r2SCAN+rVV10 run on Si4H8N2S2 [C2/c] finished: shortest N nearest-neighbour distance = 1.467 angstrom, largest N–ligand distance in the first coordination shell = 1.467 angstrom
DFT-r2SCAN run on C₃NSi₂Ti₈ [No. 8] finished: shortest N nearest-neighbour distance = 2.073 angstrom, largest N–ligand distance in the first coordination shell = 2.207 angstrom
DFT-r2SCAN run on C₂CrN₂Ni₅ [No. 8] finished: shortest N nearest-neighbour distance = 1.899 angstrom, largest N–ligand distance in the first coordination shell = 2.067 angstrom
rev-vdW-DF2 run on NSbSe [No. 14] finished: shortest N nearest-neighbour distance = 1.112 angstrom, largest N–ligand distance in the first coordination shell = 1.112 angstrom
r2SCAN+D3(BJ) run on C₁₀H₁₆N₄O₄ [No. 14] finished: shortest N nearest-neighbour distance = 1.032 angstrom, largest N–ligand distance in the first coordination shell = 1.154 angstrom
r2SCAN+rVV10 run on C₁₄H₂₄N₂NiO₁₅P₄ [No. 15] finished: shortest N nearest-neighbour distance = 1.332 angstrom, largest N–ligand distance in the first coordination shell = 1.348 angstrom
DFT-r2SCAN run on Ga2Al2N3P [Cm] finished: shortest N nearest-neighbour distance = 1.919 angstrom, largest N–ligand distance in the first coordination shell = 2.140 angstrom
HSE06+D3 run on C₇H₈N₄S [No. 4] finished: shortest N nearest-neighbour distance = 1.024 angstrom, largest N–ligand distance in the first coordination shell = 1.447 angstrom
r2SCAN+D3(BJ) run on C₆H₇N₃O₃ [No. 14] finished: shortest N nearest-neighbour distance = 1.028 angstrom, largest N–ligand distance in the first coordination shell = 1.040 angstrom
r2SCAN+D3(BJ) run on C₅H₈N₄O₄ [No. 9] finished: shortest N nearest-neighbour distance = 1.009 angstrom, largest N–ligand distance in the first coordination shell = 1.046 angstrom